Relaxed structures from a DFT study of Co on C's site in C (Fd-3m)

They can include metastable forms and reference structures, such as a clean host or a free molecule. Learned potentials proposed many of the starting structures, and made any amorphous part.

A periodic cell (C215Co, charge +1), relaxed in HSE06:
216
Lattice="0 0 10.6793 0 -10.6793 0 10.6793 0 0" pbc="T T T"
C 4.116 -6.787 0.332
C 2.112 -4.783 0.332
C 0.441 -10.237 0.443
C 4.005 -10.238 0.442
C 7.568 -10.239 0.443
C 2.224 -8.465 0.444
C 5.805 -8.476 0.438
C 9.341 -8.457 0.443
C 0.434 -6.674 0.444
C 7.567 -6.676 0.442
C 5.794 -4.895 0.444
C 9.34 -4.893 0.442
C 0.423 -3.094 0.438
C 4.003 -3.105 0.444
C 7.566 -3.112 0.443
C 2.222 -1.332 0.442
C 5.786 -1.333 0.443
C 9.339 -1.331 0.443
C 3.114 -9.35 1.334
C 6.683 -9.354 1.334
C 10.224 -9.354 1.334
C 1.31 -7.589 1.336
C 4.918 -7.589 1.331
C 8.453 -7.567 1.334
Co 3.114 -5.785 1.334
C 6.679 -5.785 1.334
C 10.228 -5.785 1.334
C 1.31 -3.981 1.331
C 4.918 -3.981 1.336
C 8.453 -4.003 1.334
C 3.114 -2.22 1.334
C 6.683 -2.216 1.334
C 10.224 -2.216 1.334
C 1.332 -0.445 1.334
C 4.896 -0.445 1.334
C 8.453 -0.445 1.334
C 2.222 -10.238 2.225
C 5.786 -10.237 2.224
C 9.339 -10.239 2.225
C 0.423 -8.476 2.229
C 4.003 -8.465 2.223
C 7.566 -8.457 2.224
C 5.794 -6.674 2.223
C 9.34 -6.676 2.225
C 0.434 -4.895 2.223
C 7.567 -4.893 2.225
C 2.224 -3.105 2.223
C 5.805 -3.094 2.229
C 9.341 -3.112 2.224
C 0.441 -1.333 2.224
C 4.005 -1.332 2.225
C 7.568 -1.331 2.225
C 2.112 -6.787 2.336
C 4.116 -4.783 2.336
C 1.329 -9.354 3.118
C 4.895 -9.348 3.115
C 8.452 -9.347 3.115
C 3.111 -7.589 3.138
C 6.677 -7.566 3.115
C 10.224 -7.569 3.118
C 1.31 -5.787 3.138
C 4.918 -5.783 3.138
C 8.453 -5.785 3.116
C 3.116 -3.981 3.138
C 6.683 -4 3.118
C 10.23 -4.003 3.115
C 1.332 -2.222 3.115
C 4.898 -2.216 3.118
C 8.455 -2.223 3.115
C 3.114 -0.445 3.116
C 6.676 -0.444 3.115
C 10.231 -0.446 3.115
C 0.441 -10.239 4.007
C 4.004 -10.237 4.006
C 7.564 -10.235 4.005
C 2.218 -8.476 4.025
C 5.784 -8.455 4.004
C 9.339 -8.458 4.007
C 0.423 -6.68 4.025
C 4.003 -6.674 4.014
C 7.566 -6.675 4.006
C 2.224 -4.895 4.014
C 5.805 -4.889 4.025
C 9.341 -4.895 4.006
C 0.444 -3.115 4.004
C 4.009 -3.094 4.025
C 7.568 -3.112 4.007
C 2.223 -1.333 4.006
C 5.787 -1.331 4.007
C 9.343 -1.335 4.005
C 3.114 -9.354 4.903
C 6.674 -9.345 4.894
C 10.232 -9.347 4.895
C 1.329 -7.569 4.902
C 4.895 -7.566 4.897
C 8.452 -7.566 4.896
C 3.114 -5.785 4.899
C 6.683 -5.785 4.903
C 10.224 -5.785 4.903
C 1.332 -4.003 4.897
C 4.898 -4 4.902
C 8.455 -4.003 4.896
C 3.114 -2.216 4.903
C 6.675 -2.223 4.895
C 10.233 -2.225 4.894
C 1.332 -0.446 4.896
C 4.895 -0.444 4.896
C 8.453 -0.445 4.894
C 2.223 -10.239 5.788
C 5.785 -10.235 5.783
C 9.343 -10.235 5.784
C 0.441 -8.458 5.788
C 4.004 -8.457 5.786
C 7.564 -8.456 5.783
C 2.222 -6.676 5.787
C 5.786 -6.675 5.786
C 9.339 -6.676 5.788
C 0.441 -4.895 5.786
C 4.005 -4.893 5.787
C 7.568 -4.894 5.788
C 2.223 -3.112 5.786
C 5.787 -3.112 5.788
C 9.343 -3.114 5.783
C 0.443 -1.335 5.783
C 4.005 -1.331 5.788
C 7.564 -1.334 5.784
C 1.332 -9.347 6.675
C 4.895 -9.347 6.672
C 8.453 -9.346 6.673
C 3.114 -7.567 6.673
C 6.676 -7.566 6.672
C 10.231 -7.566 6.675
C 1.332 -5.785 6.673
C 4.896 -5.785 6.673
C 8.453 -5.785 6.673
C 3.114 -4.003 6.673
C 6.676 -4.003 6.675
C 10.231 -4.003 6.672
C 1.332 -2.223 6.672
C 4.895 -2.223 6.675
C 8.453 -2.224 6.673
C 3.114 -0.445 6.673
C 6.674 -0.445 6.673
C 10.232 -0.445 6.673
C 0.443 -10.235 7.563
C 4.005 -10.239 7.559
C 7.564 -10.235 7.563
C 2.223 -8.457 7.561
C 5.787 -8.458 7.559
C 9.343 -8.456 7.563
C 0.441 -6.675 7.561
C 4.005 -6.676 7.56
C 7.568 -6.676 7.559
C 2.222 -4.893 7.56
C 5.786 -4.895 7.561
C 9.339 -4.894 7.559
C 0.441 -3.112 7.559
C 4.004 -3.112 7.561
C 7.564 -3.114 7.563
C 2.223 -1.331 7.559
C 5.785 -1.335 7.563
C 9.343 -1.334 7.563
C 3.114 -9.354 8.444
C 4.898 -7.569 8.444
C 3.114 -5.785 8.448
C 6.683 -5.785 8.444
C 10.224 -5.785 8.444
C 1.329 -4 8.444
C 3.114 -2.216 8.444
C 6.675 -9.347 8.451
C 10.233 -9.345 8.453
C 1.332 -7.566 8.45
C 8.455 -7.566 8.451
C 4.895 -4.003 8.45
C 8.452 -4.003 8.451
C 6.674 -2.225 8.453
C 10.231 -2.223 8.451
C 1.332 -0.444 8.451
C 4.895 -0.446 8.451
C 8.453 -0.445 8.452
C 2.223 -10.237 9.341
C 5.787 -10.239 9.34
C 9.343 -10.235 9.342
C 0.444 -8.455 9.343
C 4.009 -8.476 9.322
C 7.568 -8.458 9.34
C 2.224 -6.674 9.333
C 5.805 -6.68 9.322
C 9.341 -6.675 9.341
C 0.423 -4.889 9.322
C 4.003 -4.895 9.333
C 7.566 -4.895 9.341
C 2.218 -3.094 9.322
C 5.784 -3.115 9.343
C 9.339 -3.112 9.34
C 0.441 -1.331 9.34
C 4.004 -1.333 9.341
C 7.564 -1.335 9.342
C 4.898 -9.354 10.229
C 1.332 -9.348 10.232
C 8.455 -9.347 10.232
C 3.116 -7.589 10.209
C 6.683 -7.569 10.229
C 10.23 -7.566 10.232
C 1.31 -5.783 10.209
C 4.918 -5.787 10.209
C 8.453 -5.785 10.231
C 3.111 -3.981 10.209
C 6.677 -4.003 10.232
C 10.224 -4 10.229
C 1.329 -2.216 10.229
C 4.895 -2.222 10.232
C 8.452 -2.223 10.232
C 3.114 -0.445 10.231
C 6.676 -0.446 10.232
C 10.231 -0.444 10.232

A periodic cell (C215Co, net moment 1 μB), relaxed in HSE06:
216
Lattice="0 0 10.6793 0 -10.6793 0 10.6793 0 0" pbc="T T T"
C 2.062 -4.8 0.28
C 0.443 -10.237 0.443
C 4.005 -10.237 0.444
C 7.567 -10.239 0.444
C 2.225 -8.459 0.443
C 5.801 -8.471 0.445
C 9.341 -8.459 0.442
C 4.088 -6.766 0.361
C 0.432 -6.675 0.436
C 7.567 -6.677 0.444
C 5.794 -4.897 0.449
C 9.34 -4.894 0.441
C 0.419 -3.094 0.438
C 3.999 -3.121 0.45
C 7.567 -3.113 0.444
C 2.224 -1.336 0.442
C 5.785 -1.336 0.446
C 9.339 -1.33 0.443
C 6.683 -9.353 1.334
C 10.227 -9.353 1.333
C 3.115 -9.347 1.334
C 1.317 -7.581 1.335
C 4.914 -7.581 1.332
C 8.455 -7.568 1.334
C 6.681 -5.787 1.337
C 10.229 -5.787 1.33
Co 3.115 -5.682 1.334
C 1.301 -3.988 1.314
C 8.455 -4.004 1.334
C 3.115 -2.228 1.334
C 6.687 -2.215 1.337
C 10.223 -2.215 1.33
C 1.335 -0.447 1.333
C 4.896 -0.447 1.335
C 8.455 -0.444 1.334
C 4.929 -3.988 1.353
C 2.225 -10.237 2.224
C 5.787 -10.237 2.225
C 9.343 -10.239 2.223
C 0.429 -8.471 2.222
C 4.006 -8.459 2.224
C 7.568 -8.459 2.225
C 5.798 -6.675 2.232
C 9.343 -6.677 2.224
C 0.436 -4.897 2.219
C 7.57 -4.894 2.227
C 2.231 -3.121 2.218
C 5.811 -3.094 2.23
C 9.343 -3.113 2.223
C 0.445 -1.336 2.222
C 4.007 -1.336 2.225
C 7.571 -1.33 2.225
C 2.142 -6.766 2.306
C 4.169 -4.8 2.387
C 1.334 -9.35 3.115
C 4.896 -9.346 3.115
C 8.456 -9.347 3.115
C 3.114 -7.581 3.132
C 6.681 -7.568 3.117
C 10.23 -7.569 3.115
C 1.319 -5.791 3.13
C 8.457 -5.786 3.116
C 3.135 -3.988 3.148
C 6.69 -4.002 3.124
C 10.233 -4.006 3.112
C 1.338 -2.23 3.111
C 4.902 -2.218 3.12
C 8.458 -2.223 3.115
C 3.116 -0.447 3.114
C 6.678 -0.444 3.116
C 10.236 -0.447 3.114
C 4.95 -5.777 3.168
C 0.445 -10.238 4.004
C 4.006 -10.237 4.006
C 7.566 -10.235 4.005
C 2.227 -8.471 4.02
C 5.787 -8.456 4.005
C 9.344 -8.458 4.005
C 0.431 -6.677 4.018
C 4.013 -6.675 4.017
C 7.571 -6.677 4.009
C 2.23 -4.897 4.013
C 5.826 -4.897 4.044
C 9.345 -4.895 4.005
C 0.447 -3.118 4.002
C 4.011 -3.094 4.03
C 7.573 -3.112 4.008
C 2.227 -1.336 4.004
C 5.789 -1.331 4.008
C 9.347 -1.335 4.004
C 3.116 -9.353 4.901
C 6.676 -9.346 4.895
C 10.235 -9.347 4.893
C 1.334 -7.569 4.899
C 4.898 -7.568 4.9
C 8.457 -7.568 4.895
C 3.119 -5.787 4.899
C 6.696 -5.785 4.915
C 10.228 -5.786 4.9
C 1.337 -4.006 4.895
C 4.906 -4.002 4.909
C 8.459 -4.004 4.897
C 3.119 -2.215 4.905
C 6.678 -2.224 4.897
C 10.236 -2.226 4.892
C 1.335 -0.447 4.893
C 4.897 -0.444 4.896
C 8.456 -0.446 4.894
C 2.226 -10.239 5.785
C 5.786 -10.235 5.785
C 9.345 -10.236 5.783
C 0.444 -8.458 5.784
C 4.007 -8.459 5.787
C 7.566 -8.456 5.784
C 2.225 -6.677 5.785
C 5.791 -6.677 5.79
C 9.342 -6.676 5.786
C 0.444 -4.895 5.784
C 4.008 -4.894 5.789
C 7.574 -4.896 5.793
C 2.226 -3.113 5.785
C 5.79 -3.112 5.791
C 9.346 -3.114 5.782
C 0.445 -1.335 5.781
C 4.006 -1.33 5.79
C 7.566 -1.334 5.785
C 1.334 -9.347 6.672
C 4.896 -9.347 6.675
C 8.455 -9.346 6.673
C 3.115 -7.568 6.673
C 6.677 -7.568 6.675
C 10.233 -7.568 6.672
C 1.333 -5.786 6.671
C 4.897 -5.786 6.676
C 8.455 -5.785 6.673
C 3.115 -4.004 6.673
C 6.678 -4.004 6.677
C 10.232 -4.004 6.67
C 1.334 -2.223 6.67
C 4.897 -2.223 6.677
C 8.455 -2.225 6.673
C 3.115 -0.444 6.673
C 6.676 -0.446 6.675
C 10.234 -0.446 6.672
C 0.444 -10.235 7.562
C 4.005 -10.239 7.562
C 7.565 -10.236 7.564
C 2.224 -8.459 7.56
C 5.787 -8.458 7.562
C 9.344 -8.456 7.563
C 0.44 -6.677 7.557
C 4.005 -6.677 7.562
C 7.567 -6.676 7.561
C 2.222 -4.894 7.558
C 5.787 -4.895 7.563
C 9.335 -4.896 7.554
C 0.441 -3.112 7.556
C 4.005 -3.113 7.562
C 7.564 -3.114 7.565
C 2.224 -1.33 7.557
C 5.785 -1.335 7.566
C 9.343 -1.334 7.562
C 3.115 -9.353 8.446
C 1.332 -7.568 8.447
C 4.897 -7.569 8.448
C 3.112 -5.787 8.447
C 6.681 -5.786 8.447
C 10.213 -5.785 8.432
C 1.325 -4.002 8.438
C 3.112 -2.215 8.442
C 6.675 -9.347 8.454
C 10.233 -9.346 8.452
C 8.453 -7.568 8.451
C 4.894 -4.006 8.452
C 8.451 -4.004 8.45
C 6.673 -2.226 8.455
C 10.232 -2.224 8.45
C 1.333 -0.444 8.45
C 4.895 -0.447 8.454
C 8.454 -0.446 8.453
C 2.224 -10.237 9.341
C 5.785 -10.238 9.343
C 9.343 -10.235 9.342
C 0.444 -8.456 9.341
C 4.004 -8.471 9.327
C 7.566 -8.458 9.342
C 2.217 -6.675 9.33
C 5.8 -6.677 9.328
C 9.338 -6.677 9.338
C 0.405 -4.897 9.302
C 4 -4.897 9.334
C 7.565 -4.895 9.342
C 2.219 -3.094 9.317
C 5.783 -3.118 9.345
C 9.337 -3.112 9.339
C 0.441 -1.331 9.339
C 4.003 -1.336 9.343
C 7.562 -1.335 9.343
C 4.896 -9.35 10.232
C 1.334 -9.346 10.232
C 8.454 -9.347 10.232
C 3.117 -7.581 10.214
C 6.68 -7.569 10.232
C 10.228 -7.568 10.23
C 1.281 -5.777 10.179
C 4.912 -5.791 10.216
C 8.452 -5.786 10.231
C 3.095 -3.988 10.199
C 6.677 -4.006 10.235
C 10.22 -4.002 10.223
C 1.329 -2.218 10.227
C 4.892 -2.23 10.236
C 8.452 -2.223 10.231
C 3.114 -0.447 10.233
C 6.674 -0.447 10.233
C 10.232 -0.444 10.231

A periodic cell (C215Co, charge -1, net moment 2 μB), relaxed in HSE06:
216
Lattice="0 0 10.6793 0 -10.6793 0 10.6793 0 0" pbc="T T T"
C 2.103 -4.773 0.277
C 0.441 -10.239 0.443
C 4.005 -10.236 0.444
C 7.567 -10.237 0.444
C 2.22 -8.462 0.447
C 5.798 -8.468 0.448
C 9.341 -8.459 0.443
C 4.082 -6.752 0.367
C 0.442 -6.676 0.443
C 7.566 -6.675 0.444
C 5.792 -4.89 0.447
C 9.344 -4.895 0.441
C 0.424 -3.093 0.439
C 4.006 -3.111 0.443
C 7.569 -3.111 0.443
C 2.225 -1.334 0.441
C 5.789 -1.331 0.443
C 9.339 -1.33 0.443
C 6.682 -9.351 1.334
C 10.218 -9.363 1.336
C 3.114 -9.348 1.335
C 4.909 -7.578 1.33
C 8.454 -7.567 1.334
C 6.678 -5.784 1.335
C 10.235 -5.788 1.331
C 1.315 -3.984 1.307
C 8.457 -4.004 1.333
C 3.118 -2.225 1.331
C 6.693 -2.208 1.336
C 10.224 -2.215 1.329
C 1.334 -0.448 1.333
C 4.897 -0.445 1.334
C 8.454 -0.444 1.334
C 1.301 -7.607 1.353
Co 3.07 -5.74 1.378
C 4.937 -3.971 1.353
C 2.224 -10.24 2.225
C 5.787 -10.236 2.225
C 9.338 -10.243 2.223
C 0.414 -8.489 2.221
C 4.001 -8.462 2.228
C 7.566 -8.457 2.225
C 5.792 -6.671 2.228
C 9.344 -6.678 2.224
C 0.447 -4.902 2.216
C 7.57 -4.893 2.225
C 2.233 -3.117 2.216
C 5.819 -3.083 2.221
C 9.346 -3.114 2.222
C 0.445 -1.336 2.222
C 4.008 -1.334 2.224
C 7.574 -1.328 2.223
C 2.103 -6.841 2.346
C 4.172 -4.773 2.346
C 1.329 -9.359 3.12
C 4.895 -9.347 3.115
C 8.453 -9.348 3.115
C 3.096 -7.607 3.148
C 6.678 -7.564 3.115
C 10.225 -7.574 3.117
C 1.315 -5.812 3.134
C 4.937 -5.766 3.148
C 8.457 -5.786 3.114
C 3.142 -3.984 3.134
C 6.69 -3.999 3.12
C 10.239 -4.009 3.109
C 1.34 -2.229 3.109
C 4.904 -2.215 3.117
C 8.459 -2.224 3.114
C 3.116 -0.448 3.114
C 6.678 -0.444 3.115
C 10.234 -0.45 3.114
C 0.443 -10.243 4.006
C 4.006 -10.239 4.008
C 7.565 -10.235 4.005
C 2.228 -8.489 4.035
C 5.785 -8.454 4.004
C 9.34 -8.459 4.007
C 0.424 -6.679 4.025
C 4.006 -6.676 4.007
C 7.569 -6.676 4.008
C 2.233 -4.902 4.002
C 5.819 -4.897 4.035
C 9.346 -4.897 4.004
C 0.45 -3.12 3.999
C 4.009 -3.093 4.025
C 7.573 -3.113 4.006
C 2.227 -1.336 4.004
C 5.789 -1.331 4.007
C 9.347 -1.337 4.003
C 3.113 -9.363 4.911
C 6.675 -9.344 4.895
C 10.233 -9.348 4.895
C 1.332 -7.574 4.903
C 4.895 -7.565 4.895
C 8.454 -7.568 4.896
C 3.118 -5.788 4.894
C 6.693 -5.783 4.911
C 10.224 -5.79 4.904
C 1.34 -4.009 4.89
C 4.904 -4.002 4.903
C 8.459 -4.004 4.895
C 3.12 -2.215 4.904
C 6.679 -2.224 4.895
C 10.237 -2.228 4.891
C 1.335 -0.45 4.895
C 4.898 -0.444 4.896
C 8.456 -0.446 4.894
C 2.226 -10.243 5.791
C 5.786 -10.234 5.785
C 9.344 -10.236 5.784
C 0.442 -8.459 5.788
C 4.006 -8.459 5.787
C 7.564 -8.456 5.785
C 2.225 -6.678 5.785
C 5.789 -6.675 5.787
C 9.339 -6.676 5.789
C 0.445 -4.897 5.782
C 4.008 -4.895 5.785
C 7.574 -4.896 5.791
C 2.227 -3.114 5.782
C 5.789 -3.112 5.788
C 9.347 -3.115 5.781
C 0.446 -1.337 5.781
C 4.006 -1.33 5.789
C 7.566 -1.335 5.784
C 1.334 -9.348 6.675
C 4.896 -9.345 6.675
C 8.454 -9.345 6.674
C 3.115 -7.567 6.674
C 6.675 -7.566 6.675
C 10.232 -7.568 6.674
C 1.334 -5.786 6.671
C 4.897 -5.785 6.674
C 8.454 -5.785 6.674
C 3.116 -4.004 6.671
C 6.678 -4.003 6.675
C 10.234 -4.004 6.669
C 1.335 -2.224 6.669
C 4.898 -2.222 6.674
C 8.456 -2.225 6.672
C 3.115 -0.444 6.674
C 6.676 -0.445 6.674
C 10.234 -0.446 6.672
C 0.444 -10.235 7.563
C 4.005 -10.237 7.561
C 7.565 -10.234 7.564
C 2.224 -8.457 7.562
C 5.786 -8.455 7.563
C 9.344 -8.456 7.564
C 0.441 -6.676 7.559
C 4.005 -6.675 7.562
C 7.567 -6.674 7.561
C 2.224 -4.893 7.558
C 5.787 -4.893 7.562
C 9.338 -4.896 7.555
C 0.443 -3.113 7.555
C 4.006 -3.111 7.559
C 7.565 -3.114 7.563
C 2.226 -1.328 7.555
C 5.786 -1.334 7.564
C 9.344 -1.335 7.562
C 3.115 -9.351 8.447
C 3.114 -5.784 8.45
C 6.682 -5.785 8.447
C 10.218 -5.783 8.435
C 1.329 -3.999 8.439
C 8.453 -4.003 8.45
C 3.113 -2.208 8.435
C 10.233 -2.224 8.45
C 1.334 -0.444 8.45
C 6.675 -9.344 8.454
C 10.234 -9.344 8.454
C 1.334 -7.564 8.451
C 4.896 -7.566 8.45
C 8.453 -7.566 8.453
C 4.895 -4.004 8.451
C 6.675 -2.224 8.454
C 4.896 -0.444 8.453
C 8.454 -0.445 8.453
C 2.224 -10.236 9.341
C 5.786 -10.235 9.343
C 9.344 -10.234 9.342
C 0.445 -8.454 9.344
C 4.001 -8.468 9.33
C 7.565 -8.455 9.343
C 2.22 -6.671 9.336
C 5.798 -6.671 9.33
C 9.341 -6.675 9.339
C 0.414 -4.897 9.309
C 4.001 -4.89 9.336
C 7.566 -4.893 9.341
C 2.228 -3.083 9.309
C 5.785 -3.115 9.344
C 9.34 -3.112 9.339
C 0.442 -1.331 9.339
C 4.006 -1.331 9.339
C 7.564 -1.334 9.342
C 1.334 -9.347 10.234
C 4.896 -9.348 10.232
C 8.453 -9.345 10.232
C 3.119 -7.578 10.22
C 6.678 -7.566 10.232
C 10.233 -7.565 10.233
C 1.301 -5.766 10.191
C 4.909 -5.789 10.22
C 8.454 -5.785 10.231
C 3.096 -3.971 10.191
C 6.678 -4.004 10.234
C 10.225 -4.002 10.224
C 1.332 -2.215 10.224
C 4.895 -2.223 10.233
C 8.454 -2.222 10.23
C 3.115 -0.445 10.231
C 6.675 -0.444 10.232
C 10.232 -0.444 10.23
